Calculated properties

crystal; symmetry; system; functional; remark; effective phonon energy (charge +3, along the +3/+2 configuration coordinate) [meV]; Huang Rhys factor (charge +2, from the geometry of charge +3); effective phonon energy (charge +2, along the +3/+2 configuration coordinate) [meV]
α-Al2O3; R-3c, no. 167; (V_O–N_O) defect complex, total magnetic moment 0 μB for q = +3 and 1 μB for q = +2, metastable configuration at q = +3; DFT (r2SCAN); "one vibration describes it poorly; one charge would lose its carrier to a band; such values missed their lab check"; 56; 88; 48